formula & system & theory & remark & maximum total electron-impact ionization cross section [Å²] & electron energy at which the ionization cross section peaks [eV] \\
\hline
gaseous Hf(NCO)2 & name: bis(isocyanato)hafnium & binary-encounter-Bethe (BEB) theory on Hartree-Fock orbitals with an ωB97M-V threshold & not checked against measurements; Hartree-Fock's electronic state may differ from DFT's & 12.5 & 83 \\
gaseous WCl2(OH) & name: dichloro(hydroxo)tungsten & binary-encounter-Bethe (BEB) theory on Hartree-Fock orbitals with an ωB97M-V threshold & not checked against measurements; Hartree-Fock's electronic state may differ from DFT's & 12.3 & 75 \\